clean (111)-oriented platinum surface, one impact of a neutral 4 eV Xe atom, θ_i = 45° from the normal, impact parameters b_1 = 1.71 Å and b_2 = 0.47 Å (both top-layer Pt), T_s = 0 K / r2SCAN molecular dynamics (remark: one trajectory, not a mean) / greatest depth of the Xe (below the host's highest atom, negative above it) -2.07 Å / closest approach of the projectile to any Pt atom 2.33 Å / greatest recoil energy of any of the slab's Pt atoms 0.49 eV